Sc2TeSe2 in #71, N(Se) center, at the chemical potential limit most favorable to the defect; r2SCAN+rVV10 with HSE06 band edges; formation energy with Fermi level at valence band top (charge 0): 1.60 eV; formation energy with Fermi level at valence band top (charge -1): 1.61 eV
delafossite CuRhO2 in R-3m, F on O's site, in the growth that favours it most; r2SCAN with HSE06 band edges (remark: further charges may be stable); formation energy with Fermi level at valence band top (charge +1): 0.66 eV; formation energy with Fermi level at valence band top (charge 0): 2.24 eV; formation energy with Fermi level at valence band top (charge -1): 3.37 eV
Ge3Sb2O9 in #176, O(i) center, at the chemical potential limit most favorable to the defect; r2SCAN+rVV10 with HSE06 band edges (remark: further charges may be stable); formation energy with Fermi level at valence band top (charge 0): 3.81 eV; formation energy with Fermi level at valence band top (charge -1): 4.36 eV; formation energy with Fermi level at valence band top (charge -2): 6.18 eV
Ca2Ti3O8 in C2/m, Er on Ca's site, in the growth that favours it most; r2SCAN with HSE06 band edges (remark: further charges may be stable); formation energy with Fermi level at valence band top (charge +1): -3.97 eV